* amorphous indium zinc oxide with an atomic In:Zn ratio of 2:1, H atom (neighbours In at 1.77 Å (which has 4 O), In at 2.41 Å (3 O); nearest O at 2.43 and 2.69 Å) at an O vacancy with one H 2.8 Å away (charge -1; as H on metal; the missing O was bonded to 3 In; the metals nearest to the vacant site are In at 1.4 Å, Zn at 2.0 Å, Zn at 2.4 Å, In at 2.5 Å and Zn at 3.2 Å): HSE06 on r²SCAN geometries (remark: such values missed their lab check, which had only other elements; a learned potential made the glass; the structure isn't a minimum in HSE06; it may ionize in a larger cell; metals trap two of the electrons, and in HSE06 such forms are almost never as stable as charge +1) quadrupole coupling C_Q of ²H 0.049 MHz, field-gradient asymmetry η 0.22
* amorphous Ga-Zn oxide (Ga:Zn = 5:1), H atom (of a hydroxyl; nearest O at 1.007 and 1.56 Å; its O has Ga at 1.89 Å (which has 4 O), Zn at 2.02 Å (4 O), Zn at 2.20 Å (5 O)) at interstitial H (charge +1; as a hydroxyl; nearest metals Ga at 2.4 Å, Zn at 2.5 Å, Zn at 2.5 Å, Ga at 2.6 Å and Ga at 2.8 Å): LAK on r²SCAN geometries (remark: such values missed their lab check, which had only other elements; a learned potential made the glass) quadrupole coupling C_Q of ²H 0.169 MHz, field-gradient asymmetry η 0.04
* amorphous phase of In-Ga-Zn-O with 5:1:3 cation stoichiometry, H atom (neighbours In at 1.74 Å (which has 3 O), Zn at 1.98 Å (4 O), In at 2.34 Å (5 O); nearest O at 2.44 and 2.46 Å) at an O vacancy with one H 2.4 Å away (charge -1; as H on metal; the missing O was bonded to 2 In, 1 Ga and 1 Zn; the metals nearest to the vacant site are In at 1.5 Å, In at 1.8 Å, Zn at 2.6 Å, Ga at 2.9 Å and Zn at 3.7 Å): LAK on r²SCAN geometries (remark: such values missed their lab check, which had only other elements; a learned potential made the glass; it may ionize in a larger cell; metals trap two of the electrons, and in HSE06 such forms are almost never as stable as charge +1) quadrupole coupling C_Q of ²H 0.065 MHz, field-gradient asymmetry η 0.46
* amorphous phase of In-Ga-Zn-O with 2:1:3 cation stoichiometry, H atom (of a hydroxyl; nearest O at 0.993 and 1.76 Å; its O has In at 2.16 Å (which has 6 O), Zn at 2.21 Å (5 O), In at 2.27 Å (6 O)) at interstitial H (charge -1; as a hydroxyl; nearest metals Zn at 2.4 Å, Ga at 2.4 Å, In at 2.6 Å, In at 2.8 Å and Zn at 3.0 Å): HSE06 on r²SCAN geometries (remark: such values missed their lab check, which had only other elements; a learned potential made the glass; metals trap two of the electrons, and in HSE06 such forms are almost never as stable as charge +1) quadrupole coupling C_Q of ²H 0.211 MHz, field-gradient asymmetry η 0.06
* amorphous In-Ga-Zn oxide (In:Ga:Zn = 1:2:1), H atom (neighbours Ga at 1.65 Å (which has 3 O), Ga at 1.80 Å (4 O); nearest O at 2.61 and 2.64 Å) at an O vacancy holding one H (charge -1; as H on metal; the missing O was bonded to 1 In and 2 Ga; nearest metals Ga at 1.9 Å, Ga at 1.9 Å, Zn at 3.0 Å, Ga at 3.1 Å and Ga at 3.2 Å): r2SCAN (remark: such values missed their lab check, which had only other elements; a learned potential made the glass; it may ionize in a larger cell; metals trap two of the electrons, and in HSE06 such forms are almost never as stable as charge +1; includes a lasting rearrangement of the glass) quadrupole coupling C_Q of ²H 0.076 MHz, field-gradient asymmetry η 0.29
* amorphous indium zinc oxide with an atomic In:Zn ratio of 5:1, H atom (neighbours In at 1.91 Å (which has 5 O), In at 1.98 Å (5 O); nearest O at 2.52 and 2.63 Å) at an O vacancy holding one H (charge -1; as H on metal; the missing O was bonded to 3 In; nearest metals In at 1.8 Å, In at 2.1 Å, In at 2.4 Å, In at 3.4 Å and In at 3.6 Å): r2SCAN (remark: such values missed their lab check, which had only other elements; a learned potential made the glass; it may ionize in a larger cell; metals trap two of the electrons, and in HSE06 such forms are almost never as stable as charge +1) quadrupole coupling C_Q of ²H 0.055 MHz, field-gradient asymmetry η 0.06
* amorphous indium gallium oxide with an atomic In:Ga ratio of 2:1, H atom (neighbours Ga at 1.57 Å (which has 3 O), In at 2.19 Å (5 O), In at 2.32 Å (5 O); nearest O at 2.40 and 2.58 Å) at an O vacancy holding one H (charge +1; as H on metal; the missing O was bonded to 2 In and 2 Ga; nearest metals In at 1.9 Å, Ga at 2.0 Å, In at 2.1 Å, Ga at 2.9 Å and Ga at 3.6 Å): HSE06 on r²SCAN geometries (remark: such values missed their lab check, which had only other elements; a learned potential made the glass; includes a lasting rearrangement of the glass) quadrupole coupling C_Q of ²H 0.073 MHz, field-gradient asymmetry η 0.34
* amorphous phase of In-Ga-Zn-O with 10:1:1 cation stoichiometry, H atom (of a hydroxyl; nearest O at 0.976 and 2.02 Å; its O has In at 2.20 Å (which has 4 O), Zn at 2.30 Å (5 O), In at 2.37 Å (6 O)) at interstitial H (charge -1; as a hydroxyl; nearest metals Ga at 2.7 Å, Zn at 2.7 Å, In at 2.8 Å, In at 3.0 Å and In at 3.2 Å): r2SCAN (remark: such values missed their lab check, which had only other elements; a learned potential made the glass; it may ionize in a larger cell; metals trap two of the electrons, and in HSE06 such forms are almost never as stable as charge +1; includes a lasting rearrangement of the glass) quadrupole coupling C_Q of ²H 0.265 MHz, field-gradient asymmetry η 0.02